First-principles data

diamond cubic Si (Fd-3m), Au on Si's site next to interstitial vanadium (V, which isn't a vacancy), net spin 2 μB at charge 0 and 3 μB at charge -1 by DD-r2SCAN (remark: such values missed their lab check) → PL band width W(0 K) for electron capture by the 0 state 0.11 eV, free-to-bound emission linewidth at 0 K (hole capture in charge state -1) 0.07 eV
CdTe (cadmium(II) telluride), palladium dopant on a cadmium site, total magnetization (μB): 2 for q = 0, 1 for q = -1 by HISS (remark: such values missed their lab check) → PL band width W(0 K) for electron capture by the 0 state 0.11 eV, free-to-bound emission linewidth at 0 K (hole capture in charge state -1) 0.11 eV
monoclinic HfO2 (P21/c), vacancy of Hf next to interstitial H, net spin 1 μB at charge -2 and 0 μB at charge -3 by HISS (remark: one charge is never the lowest (negative U); such values missed their lab check) → PL band width W(0 K) for electron capture by the -2 state 0.59 eV
sapphire (aluminum(III) oxide), sodium dopant on an aluminum site, M_tot = 2 μ_B at q = +2, M_tot = 3 μ_B at q = +1, metastable state at q = +1 by DD-r2SCAN (remark: the spin is unsure; a lower electronic state was found; such values missed their lab check) → PL band width W(0 K) for electron capture by the +2 state 1.59 eV
beta-trisilicon tetranitride, hydrogen at an interstitial site next to a nitrogen-site vacancy, at the N site with 3 Si neighbors (average distance 1.74 Å), spin moment 0 μB in the -2 charge state and 1 μB in the -3 charge state by DD-r2SCAN (remark: such values missed their lab check) → free-to-bound emission linewidth at 0 K (hole capture in charge state -3) 0.65 eV
4H-carborundum, magnesium dopant on a silicon site next to a germanium dopant on a silicon site, hk configuration on Si sites, total magnetic moment 1 μ_B for q = -1 and 0 μ_B for q = -2 by r2SCAN meta-GGA (remark: the pair isn't bound at some charges; such values missed their lab check) → PL band width W(0 K) for electron capture by the -1 state 0.39 eV, free-to-bound emission linewidth at 0 K (hole capture in charge state -2) 0.27 eV
diamond-cubic Ge (Fd-3m), Al on Ge's site next to Al on Ge's site, net spin 1 μB at charge -1 and 0 μB at charge -2 by HISS (remark: the pair isn't bound at some charges; such values missed their lab check) → PL band width W(0 K) for electron capture by the -1 state 0.16 eV, free-to-bound emission linewidth at 0 K (hole capture in charge state -2) 0.13 eV
m-zirconium(IV) oxide, magnesium dopant on a zirconium site, total magnetization (μB): 1 for q = -1, 0 for q = -2 by HISS (remark: one charge is never the lowest (negative U); such values missed their lab check) → PL band width W(0 K) for electron capture by the -1 state 0.63 eV
wurtzite AlN (P63mc), Ga on Al's site next to a vacancy of Al, net spin 2 μB at charge +1 and 3 μB at charge 0 by DD-r2SCAN (remark: may be a broken-symmetry spin state; such values missed their lab check) → free-to-bound emission linewidth at 0 K (hole capture in charge state 0) 0.53 eV
hexagonal lanthanum sesquioxide, carbon dopant on a lanthanum site, M_tot = 1 μ_B at q = -2, M_tot = 2 μ_B at q = -3, metastable state at q = -3 by HSE06 hybrid DFT (remark: it has rearranged away from the named sites; one charge is never the lowest (negative U); the same atoms are lower as another defect; the host also self-traps holes; such values missed their lab check) → free-to-bound emission linewidth at 0 K (hole capture in charge state -3) 0.44 eV
β-Ga2O3 (C2/m), Ca on Ga's site next to a vacancy of Ga, on the Ga site with 4 O neighbours at a mean 1.84 Å and the Ga site with 6 O neighbours at a mean 2.00 Å, net spin 0 μB at charge -2 and 1 μB at charge -3, in a metastable form at charge -2 by HSE06 hybrid DFT (remark: one charge is never the lowest (negative U); may be a broken-symmetry spin state; the pair isn't bound at some charges; an unsure charge correction; such values missed their lab check) → PL band width W(0 K) for electron capture by the -2 state 0.59 eV
bixbyite In2O3 (Ia-3), Cd on In's site, on the In site with 6 O neighbours at a mean 2.19 Å, net spin 1 μB at charge 0 and 0 μB at charge -1 by DD-r2SCAN (remark: such values missed their lab check) → PL band width W(0 K) for electron capture by the 0 state 0.44 eV
anatase titanium(IV) oxide, copper dopant on a titanium site, total magnetization (μB): 4 for q = +1, 3 for q = 0 by HISS (remark: the same atoms are lower as another defect; such values missed their lab check) → PL band width W(0 K) for electron capture by the +1 state 0.50 eV
MgO (magnesium monoxide), titanium dopant on a magnesium site, total magnetization (μB): 0 for q = +2, 1 for q = +1 by r2SCAN meta-GGA (remark: such values missed their lab check) → free-to-bound emission linewidth at 0 K (hole capture in charge state +1) 0.71 eV
tetragonal strontium titanium trioxide, gold dopant on a titanium site, total magnetization (μB): 0 for q = -1, 1 for q = -2 by DD-r2SCAN (remark: one charge is never the lowest (negative U); depends on the cell's size; may include a distortion of the host itself; such values missed their lab check) → free-to-bound emission linewidth at 0 K (hole capture in charge state -2) 0.61 eV
low quartz (silicon(IV) oxide), oxygen-site vacancy next to a carbon dopant on an oxygen site, total magnetization (μB): 2 for q = 0, 1 for q = -1 by r2SCAN meta-GGA (remark: the spin is unsure; a lower electronic state was found; such values missed their lab check) → PL band width W(0 K) for electron capture by the 0 state 0.69 eV, free-to-bound emission linewidth at 0 K (hole capture in charge state -1) 0.68 eV
ordered Hf0.5Zr0.5O2 (Pc), gold dopant on a hafnium site, total magnetization (μB): 1 for q = -2, 0 for q = -3 by DD-r2SCAN (remark: it has rearranged away from the named sites; one vibration describes it poorly; the host also self-traps holes; such values missed their lab check) → free-to-bound emission linewidth at 0 K (hole capture in charge state -3) 0.39 eV
cubic Sc2O3 (Ia-3), N on O's site, net spin 1 μB at charge +4 and 2 μB at charge +3, in a metastable form at charge +3 by HISS (remark: it has rearranged away from the named sites; one charge is never the lowest (negative U); a lower electronic state was found; such values missed their lab check) → PL band width W(0 K) for electron capture by the +4 state 0.57 eV, free-to-bound emission linewidth at 0 K (hole capture in charge state +3) 0.59 eV
wurtzite GaN (P63mc), interstitial Fe, net spin 5 μB at charge +3 and 4 μB at charge +2 by HSE06 hybrid DFT (remark: such values missed their lab check) → PL band width W(0 K) for electron capture by the +3 state 0.37 eV
InGaZnO4 (indium gallium zinc oxide) (P2/m), gallium-site vacancy next to a tungsten dopant on an indium site, cation-ordered model, 6-fold O-coordinated In site, mean neighbour distance 2.19 Å, spin moment 1 μB at charge +1 and 0 μB at charge 0, higher-energy local minimum at charge +1 by r2SCAN meta-GGA (remark: the same atoms are lower as another defect; such values missed their lab check) → PL band width W(0 K) for electron capture by the +1 state 0.37 eV
C (carbon) (Fd-3m), substitutional indium atom, total magnetization (μB): 2 for q = +1, 1 for q = 0 by r2SCAN meta-GGA (remark: such values missed their lab check) → PL band width W(0 K) for electron capture by the +1 state 0.12 eV
GaAs (gallium monoarsenide), titanium at an interstitial site, total magnetization (μB): 2 for q = +2, 3 for q = +1 by HISS (remark: such values missed their lab check) → PL band width W(0 K) for electron capture by the +2 state 0.12 eV, free-to-bound emission linewidth at 0 K (hole capture in charge state +1) 0.12 eV
cubic yttrium sesquioxide (Ia-3), tin dopant on an yttrium site, at the Y site with 6 O neighbors (average distance 2.28 Å), spin moment 0 μB in the +1 charge state and 1 μB in the 0 charge state by DD-r2SCAN (remark: one charge is never the lowest (negative U); the host also self-traps holes; such values missed their lab check) → free-to-bound emission linewidth at 0 K (hole capture in charge state 0) 0.70 eV